PET-MAD-S 1.6 (machine-learned potential) run on Hf2S in P6_3/mmc, hexagonal, Zr atom occupying a Hf lattice site, 1 out of 16 finished: substitution energy = -0.08 eV
DFT (PBEsol) run on GaIn2P3 in I-4m2, tetragonal, Ge atom occupying a Ga lattice site, ε_biaxial = -1%, strain plane (001) in the ordered-cell basis, doping level 1/5 finished: substitution energy = 1.46 eV
DFT-LDA run on Al2PbGeI2, Si substituting for Ge in a sheet, 1 in 4 (remark: doubtful: it includes the strain energy of another functional's geometry) finished: substitution energy = 0.26 eV
DFT (PBEsol) run on GaNaK2As2 in C2/c, monoclinic, Ti atom occupying a Ga lattice site, 1 out of 4 finished: substitution energy = -0.36 eV
DFT (PBE) run on dhcp Al in P63/mmc, Pb substituting for Al (site 2 of 2), 1 in 36 finished: substitution energy = 1.48 eV
DFT (PBEsol) run on ordered Ta0.5Nb0.5C in R-3m, rhombohedral, O atom occupying a C lattice site, 1 out of 14 finished: substitution energy = -2.75 eV
DFT-LDA run on AlN, Cd atom occupying an Al lattice site, 1 out of 18 finished: substitution energy = 6.23 eV
vdW-DF-cx run on Sn2S3Te in Ima2, In substituting for Sn (next to 4 S and 2 Te), 1 in 8 (remark: doubtful: it includes the strain energy of another functional's geometry) finished: substitution energy = -0.24 eV
MACE-MPA-0 (machine-learned potential) run on ordered Ta0.5Nb0.5Co3 in P4/mmm, tetragonal, Ti atom occupying a Ta lattice site, 1 out of 4 finished: substitution energy = -0.14 eV
r2SCAN meta-GGA run on Mo3GeSi5 in Fmm2, As substituting for Si (next to 3 Ge, 5 Mo and 2 Si), 1 in 15 finished: substitution energy = 1.00 eV
MACE-MPA-0 (machine-learned potential) run on WMo3S4Te4 in P3m1, Se substituting for S (site 3 of 4), 1 in 16 (remark: doubtful: it includes the strain energy of another functional's geometry) finished: substitution energy = 0.18 eV
DFT (PBEsol) run on ordered ThAs0.25P0.75 in Im-3m, cubic, Si atom occupying an As lattice site, 1 out of 4 finished: substitution energy = 1.57 eV
MACE-MPA-0 (machine-learned potential) run on LaNaOSe in R3m, rhombohedral, As atom occupying a Se lattice site, 1 out of 13 finished: substitution energy = 2.35 eV
PBE+D3 run on ordered Cd0.5Hg0.5Se0.5Te0.5 in R3m, rhombohedral, Bi atom occupying a Se lattice site, 1 out of 7 (remark: doubtful: it includes the strain energy of another functional's geometry) finished: substitution energy = 1.90 eV
DFT (PBEsol) run on TaScB4 in Pmmm, orthorhombic, Zr atom occupying a Sc lattice site, 1 out of 4 finished: substitution energy = 0.11 eV
r2SCAN+SOC run on AlGaP2 in P-4m2, Si substituting for Al, 1 in 8 (remark: doubtful: it includes the strain energy of another functional's geometry) finished: substitution energy = 2.12 eV
DFT-LDA run on GeSb2Te4 in R3m, rhombohedral, Bi atom occupying a Sb lattice site (site 2 of 2), 1 out of 8 (remark: doubtful: it includes the strain energy of another functional's geometry) finished: substitution energy = -0.18 eV
DFT (PBE) run on cubic Laves phase Co2Ta, Nb atom occupying a Ta lattice site, 1 out of 8 finished: substitution energy = 0.17 eV
r2SCAN meta-GGA run on SnNaN in P6_3mc, hexagonal, In atom occupying a Sn lattice site, 1 out of 8 finished: substitution energy = 0.70 eV
r2SCAN meta-GGA run on ordered SrNiSi0.5Ge0.5 in Pmm2, orthorhombic, Al atom occupying a Ge lattice site, 1 out of 4 finished: substitution energy = 0.90 eV
DFT (PBE) run on Ta4C3 in R3m, rhombohedral, N atom occupying a C lattice site (site 1 of 3), 1 out of 12 finished: substitution energy = -0.62 eV
MACE-MPA-0 (machine-learned potential) run on RuCo3Si4 in R3, rhombohedral, As atom occupying a Si lattice site (next to 6 Co, 1 Ru and 6 Si), 1 out of 16 finished: substitution energy = 1.28 eV
r2SCAN+D3(BJ) run on ordered GaTe0.75S0.25 in P1, triclinic, Si atom occupying a Ga lattice site (site 4 of 4), 1 out of 16 (remark: doubtful) finished: substitution energy = 1.65 eV
DFT (PBEsol) run on TiSiO4 in C2, monoclinic, Ta atom occupying a Ti lattice site, 1 out of 6 finished: substitution energy = 2.21 eV
DFT (PBE) run on NbTa5N3 in Cm, monoclinic, P atom occupying a N lattice site (site 2 of 2), 1 out of 9 finished: substitution energy = 3.29 eV
RPBE run on Mg3Zn3S5Se in P3m1, Ga substituting for Zn (site 1 of 3), 1 in 12 (remark: doubtful: it includes the strain energy of another functional's geometry) finished: substitution energy = 1.20 eV
DFT (PBEsol) run on ordered In0.5Al0.5P0.5Sb0.5 in P1, triclinic, Si atom occupying an Al lattice site (site 3 of 3), 1 out of 6 (remark: doubtful: it includes the strain energy of another functional's geometry) finished: substitution energy = 1.44 eV
AM05 run on GeSi5 in P2/m, As substituting for Ge, 1 in 4 (remark: doubtful: it includes the strain energy of another functional's geometry) finished: substitution energy = 0.37 eV
DFT (PBE) run on 8H-ZnS in P63mc, Te substituting for S (site 1 of 4), 1 in 24 finished: substitution energy = 1.13 eV
RPBE run on CuAl3 in C2/m, Si substituting for Al (next to 8 Al and 4 Cu), 1 in 27 (remark: doubtful: it includes the strain energy of another functional's geometry) finished: substitution energy = 0.53 eV
PBE+D3(BJ) run on Al2NP in R-3m, rhombohedral, Se atom occupying a P lattice site, 1 out of 7 (remark: doubtful: it includes the strain energy of another functional's geometry) finished: substitution energy = 0.42 eV
r2SCAN+rVV10 run on ordered W0.5Mo0.5S0.25Se1.75 in Cm, monoclinic, I atom occupying a Se lattice site (site 7 of 7), 1 out of 14 (remark: doubtful: it includes the strain energy of another functional's geometry) finished: substitution energy = 1.66 eV